crystal	space group	functional	min. optical phonon freq. at Γ (imag. as negative) [cm^-1]
Zn$_4$SeTe$_3$	#166	r²SCAN	-56.91